Computed values

- InPt2Hf (space group #123): LDA+SOC density of states within about 0.2 eV of the Fermi level 0.489 states/eV per atom, mean Fermi velocity 4.954 10⁵ m/s